Relaxed structures from a DFT study of a Si dangling bond (backed by two O and one Ge) near the interface of SiO2 on Ge(001)

They can include metastable forms and reference structures, such as a clean host or a free molecule. Learned potentials proposed many of the starting structures, and made any amorphous part.

A reaction's end (Ge96H5O71Si30, net moment 1 μB), relaxed in HSE06:
202
Lattice="11.3532 0 0 0 11.3532 0 -0.0758 -0.4005 28.642" pbc="T T T"
O 6.538 10.397 0.225
O 0.062 5.707 0.337
Ge 9.723 10.118 0.71
Ge 6.851 6.851 0.804
Ge 10.327 4.42 0.893
Ge 3.606 3.707 1.031
Ge 4.751 10.08 1.036
Ge 6.661 0.928 1.085
Ge 1.965 1.857 1.104
Ge 1.168 6.824 1.155
Ge 8.466 5.526 2.119
Ge 11.144 8.582 2.144
Ge 5.439 2.716 2.31
Ge 0.058 2.771 2.343
Ge 2.921 11.318 2.316
Ge 8.493 -0.004 2.418
Ge 5.615 8.287 2.402
Ge 2.703 5.474 2.459
Ge 7.025 4.137 3.601
Ge 9.811 7.046 3.603
Ge 1.335 9.88 3.602
Ge 9.918 1.409 3.76
Ge 4.15 6.932 3.783
Ge 7.097 9.779 3.751
Ge 4.222 1.299 3.876
Ge 1.326 4.134 3.919
Ge 8.431 2.785 5.119
Ge 5.641 5.534 5.123
Ge 11.215 5.643 5.128
Ge 2.704 8.426 5.088
Ge 11.319 11.27 5.119
Ge 8.476 8.375 5.167
Ge 5.657 11.195 5.179
Ge 2.778 2.703 5.259
Ge 4.157 9.806 6.537
Ge 9.903 9.823 6.545
Ge 1.34 1.291 6.612
Ge 7.061 1.309 6.555
Ge 4.23 4.143 6.59
Ge 9.821 4.21 6.555
Ge 1.321 7.015 6.557
Ge 7.028 6.968 6.56
Ge 11.259 2.761 7.943
Ge 5.583 8.384 7.939
Ge 5.632 2.709 7.994
Ge 2.769 5.575 7.95
Ge 8.426 5.58 8.01
Ge 11.286 8.42 8.006
Ge 2.765 11.22 7.991
Ge 8.471 11.236 7.956
Ge 7.009 9.81 9.346
Ge 4.193 1.283 9.396
Ge 9.87 1.326 9.357
Ge 1.353 4.144 9.375
Ge 7.035 4.138 9.418
Ge 4.187 6.979 9.38
Ge 9.856 6.99 9.422
Ge 1.349 9.83 9.427
Ge 5.607 -0.149 10.797
Ge 11.27 -0.064 10.796
Ge 2.764 2.702 10.798
Ge 8.458 2.698 10.798
Ge 5.594 5.555 10.805
Ge 11.296 5.551 10.808
Ge 2.787 8.4 10.796
Ge 8.407 8.42 10.803
Ge 7.04 1.262 12.196
Ge 4.198 4.106 12.207
Ge 9.894 4.086 12.211
Ge 1.375 6.992 12.193
Ge 6.991 6.993 12.231
Ge 4.188 9.802 12.244
Ge 9.809 9.894 12.181
Ge 1.342 1.305 12.255
Ge 8.44 5.517 13.543
Ge 11.276 8.49 13.493
Ge 5.633 2.655 13.598
Ge 2.793 5.542 13.591
Ge 2.734 -0.16 13.657
Ge 8.402 -0.11 13.703
Ge 11.285 2.695 13.714
Ge 5.565 8.388 13.704
Ge 9.903 6.988 14.808
Ge 4.16 1.275 15.023
Ge 7.074 4.076 14.977
Ge 1.33 4.224 15.063
Ge 4.134 6.954 15.108
Ge 1.334 9.75 15.082
Ge 6.972 9.8 15.143
Ge 9.849 1.267 15.161
Ge 0.36 6.182 16.204
Ge 3.034 3.011 16.294
Ge 5.492 5.309 16.331
Ge 2.22 7.853 16.343
Ge 8.677 8.455 16.275
Ge 8.789 3.073 16.401
Ge 5.517 -0.098 16.509
H 9.876 4.139 16.548
Ge 11.019 10.889 16.485
O 4.231 4.189 16.846
O 9.96 9.523 16.802
O 6.574 1.05 17.335
O 2.436 2.358 17.834
O 6.454 5.679 17.787
O 10.85 6.043 17.759
O 8.239 7.662 17.781
H 2.501 8.2 17.803
O 4.584 10.422 17.788
O 8.348 2.74 18.087
O 5.67 8.064 18.128
O 0.001 -0.076 18.184
Si 6.915 7.074 18.472
Si 7.015 1.978 18.583
O 1.206 4.48 18.777
Si 5.157 9.384 18.897
O 5.873 3.025 18.989
Si 2.228 3.293 19.131
Si 0.116 5.593 19.177
O 8.967 10.646 19.238
Si 10.565 10.736 19.495
O 3.569 4.028 19.607
O 6.428 10.005 19.648
O 7.261 1.115 19.915
O 0.792 6.885 19.883
O 11.007 9.25 19.943
O 4.051 8.914 19.956
Si 5.05 3.768 20.134
O 10.356 4.951 20.135
O 7.24 7.009 20.077
Si 7.647 10.922 20.114
O 1.715 2.395 20.371
O 5.597 5.21 20.533
O 10.868 0.41 20.702
Si 0.483 8.187 20.791
O 9.553 2.64 21.177
Si 6.879 5.885 21.201
Si 9.562 4.247 21.34
O 8.06 4.8 21.319
Si 3.389 8.41 21.331
O 1.853 8.895 21.282
O 5.024 2.94 21.523
O 3.359 6.788 21.473
O 7.909 10.639 21.668
Si 10.454 1.463 21.841
O 1.703 4.545 21.835
Si 1.645 2.901 21.91
O 11.091 7.666 22.137
O 0.365 2.177 22.537
Si 2.69 5.691 22.47
O 4.183 9.089 22.561
O 6.501 6.387 22.706
O 2.865 2.446 22.849
O 10.291 4.57 22.753
Si 4.252 3.268 22.908
O 9.685 0.669 23.018
Si 8.21 0.034 23.061
O 3.901 4.839 23.139
O 7.186 1.251 23.329
O 4.837 0.151 23.519
O 1.79 6.548 23.504
Si 0.385 7.362 23.596
Si 4.361 10.006 23.878
O 5.159 2.723 24.103
Si 5.816 1.254 24.172
Si 9.906 5.107 24.221
O 8.322 5.311 24.19
Si 7.055 6.279 24.241
O 8.023 10.277 24.199
O 0.655 8.78 24.305
O 10.702 6.489 24.464
O 2.933 10.145 24.602
O 7.541 7.748 24.659
O 5.534 9.388 24.816
Si 7.134 9.245 25.046
Si 1.671 9.474 25.334
O 10.198 4.086 25.445
O 6.122 5.665 25.441
O 6.111 0.957 25.738
O 8.316 2.353 26.16
O 0.841 10.568 26.194
O 2.266 8.34 26.321
Si 9.195 3.632 26.637
O 7.583 9.518 26.566
Si 6.859 1.96 26.766
Si 6.512 4.892 26.836
H 10.449 7.852 26.8
O 6.004 3.346 26.851
O 8.141 4.837 26.991
H 10.496 7.342 27.341
Si 0.759 10.843 27.789
Si 2.524 8.441 27.905
O 9.964 3.225 27.988
O 1.513 0.885 28.095
Si 7.675 9.152 28.113
O 7.063 1.265 28.192
H 3.848 3.688 28.236
O 5.883 5.573 28.174
O 4.03 8.949 28.19
O 7.604 7.573 28.358
O 10.635 10.888 28.426
O 1.509 9.574 28.514
O 2.219 7.014 28.563

A reaction's end (Ge96H5O71Si30, net moment 1 μB), relaxed in HSE06:
202
Lattice="11.3532 0 0 0 11.3532 0 -0.0758 -0.4005 28.642" pbc="T T T"
O 8.233 8.089 0.013
O 0.011 5.717 0.378
O 5.66 11.224 0.389
Ge 7.074 6.971 0.783
Ge 9.935 10.056 0.836
Ge 10.325 4.372 0.858
Ge 6.722 1.113 1.052
Ge 2.033 1.836 1.121
Ge 3.695 3.668 1.065
Ge 1.202 6.779 1.133
Ge 4.553 10.036 1.065
Ge 8.505 5.494 2.139
Ge 0.094 2.75 2.307
Ge 5.723 8.345 2.329
Ge 11.303 8.533 2.273
Ge 8.461 11.302 2.328
Ge 5.511 2.723 2.389
Ge 2.768 5.461 2.426
Ge 2.906 11.287 2.386
Ge 7.074 4.145 3.648
Ge 9.873 7.008 3.624
Ge 9.935 1.36 3.689
Ge 4.244 6.948 3.713
Ge 1.421 9.852 3.719
Ge 7.126 9.792 3.755
Ge 4.261 1.275 3.9
Ge 1.362 4.132 3.887
Ge 8.498 2.761 5.109
Ge 5.682 5.552 5.12
Ge 11.268 5.619 5.145
Ge 2.827 8.4 5.12
Ge 11.334 11.263 5.12
Ge 2.808 2.705 5.248
Ge 8.521 8.372 5.15
Ge 5.702 11.191 5.21
Ge 9.933 9.818 6.548
Ge 1.367 1.294 6.604
Ge 7.114 1.313 6.561
Ge 4.262 4.15 6.578
Ge 9.875 4.188 6.563
Ge 1.385 7.003 6.554
Ge 7.072 6.975 6.557
Ge 4.227 9.794 6.58
Ge 5.669 2.716 7.984
Ge 11.305 2.755 7.961
Ge 2.811 5.569 7.963
Ge 8.47 5.576 7.999
Ge -0.019 8.415 7.995
Ge 5.648 8.377 7.97
Ge 2.796 11.22 7.986
Ge 8.51 11.233 7.967
Ge 4.226 1.289 9.389
Ge 9.909 1.326 9.368
Ge 1.39 4.146 9.39
Ge 7.069 4.144 9.411
Ge 4.226 6.978 9.389
Ge 9.896 6.992 9.414
Ge 1.381 9.834 9.425
Ge 7.056 9.812 9.369
Ge 5.635 -0.143 10.799
Ge 11.306 -0.063 10.804
Ge 2.797 2.7 10.806
Ge 8.489 2.704 10.797
Ge -0.026 5.56 10.814
Ge 5.63 5.553 10.807
Ge 2.82 8.408 10.795
Ge 8.457 8.422 10.814
Ge 7.07 1.267 12.194
Ge 4.229 4.109 12.209
Ge 9.917 4.097 12.215
Ge 1.403 7.009 12.196
Ge 7.023 6.994 12.227
Ge 4.208 9.816 12.249
Ge 9.846 9.906 12.195
Ge 1.371 1.309 12.27
Ge 11.316 8.514 13.508
Ge 5.66 2.655 13.596
Ge 2.816 5.548 13.583
Ge 8.462 5.525 13.553
Ge 2.76 -0.15 13.683
Ge 8.428 -0.097 13.71
Ge 11.302 2.703 13.718
Ge 5.588 8.388 13.688
Ge 9.931 7.007 14.802
Ge 4.195 1.291 15.041
Ge 7.084 4.079 14.978
Ge 1.352 4.233 15.056
Ge 4.147 6.967 15.095
Ge 1.35 9.778 15.125
Ge 6.989 9.797 15.124
Ge 9.859 1.296 15.18
Ge 0.382 6.193 16.191
Ge 3.05 3.027 16.302
Ge 5.49 5.316 16.311
Ge 2.241 7.86 16.349
Ge 8.704 8.479 16.264
Ge 8.781 3.091 16.432
Ge 5.547 -0.112 16.506
Ge 11.022 10.934 16.527
H 9.861 4.162 16.598
O 9.948 9.577 16.818
O 4.217 4.227 16.883
O 6.661 0.975 17.34
O 6.505 5.707 17.719
O 10.847 6.07 17.734
O 2.406 2.349 17.818
O 8.264 7.699 17.771
H 2.535 8.173 17.814
O 4.609 10.433 17.796
O 8.315 2.759 18.115
O 5.691 8.083 18.135
O 11.289 -0.011 18.238
Si 6.942 7.089 18.44
Si 7.007 1.941 18.588
O 1.235 4.525 18.708
O 5.784 2.92 18.935
Si 5.16 9.391 18.913
Si 2.162 3.276 19.112
Si 0.106 5.587 19.143
O 8.931 10.635 19.338
Si 10.533 10.737 19.543
O 3.51 3.915 19.687
O 6.394 10.006 19.727
O 0.758 6.86 19.898
O 4.019 8.917 19.933
O 10.995 9.229 19.881
O 7.241 1.121 19.951
O 7.272 6.985 20.041
Si 5.033 3.717 20.097
O 10.352 4.876 20.058
Si 7.607 10.93 20.201
O 1.519 2.438 20.333
O 5.591 5.191 20.325
O 10.856 0.332 20.812
Si 0.449 8.185 20.768
Si 6.855 5.808 21.083
O 9.558 2.591 21.18
O 8.032 4.719 21.208
Si 9.546 4.203 21.273
Si 3.354 8.433 21.313
O 1.814 8.9 21.256
O 3.345 6.808 21.452
O 5.122 3.011 21.551
O 1.639 4.576 21.838
O 7.833 10.681 21.769
Si 10.437 1.434 21.907
Si 1.581 2.929 21.881
O 11.043 7.704 22.121
Si 2.646 5.723 22.445
O 4.112 9.162 22.539
O 0.35 2.175 22.585
O 6.404 6.22 22.585
O 2.874 2.455 22.702
O 10.261 4.598 22.674
Si 4.235 3.306 22.874
O 9.626 0.695 23.098
O 3.844 4.862 23.118
Si 8.131 0.1 23.155
O 7.125 1.34 23.384
O 1.772 6.622 23.466
O 4.79 0.213 23.552
Si 0.354 7.41 23.574
Si 4.245 10.081 23.862
O 5.062 2.775 24.132
Si 9.899 5.133 24.146
O 8.329 5.41 24.114
Si 7.012 6.309 24.088
Si 5.75 1.322 24.225
O 7.36 7.864 24.255
O 0.566 8.827 24.303
O 7.863 10.402 24.347
O 10.706 6.497 24.437
O 2.796 10.255 24.534
O 5.357 9.432 24.844
Si 6.952 9.234 24.99
O 10.197 4.089 25.348
Si 1.591 9.534 25.316
O 6.167 5.757 25.378
O 6.042 1.068 25.802
O 8.292 2.416 26.075
O 2.261 8.393 26.247
O 0.764 10.586 26.234
H 8.798 7.027 26.272
O 7.358 9.104 26.548
Si 9.228 3.646 26.567
Si 6.856 2.085 26.764
Si 6.587 5.013 26.777
O 6.02 3.493 26.857
O 8.206 4.868 26.938
Si 8.542 8.163 27.147
H 9.793 8.961 27.229
Si 2.475 8.375 27.84
Si 0.805 10.853 27.834
O 10.011 3.234 27.91
O 1.652 0.848 28.101
O 6.081 5.872 28.06
O 7.18 1.498 28.214
O 3.977 8.787 28.237
H 3.971 3.627 28.27
O 2.073 6.927 28.39
O 1.502 9.521 28.491
O 10.753 -0.376 28.624
